DFT results

## rhombohedral barium lanthanum lutetium oxide Ba3La3LuO9 (space group R3, No. 146)
DFT (r2SCAN) results
effective mass of electrons: 0.55 m_0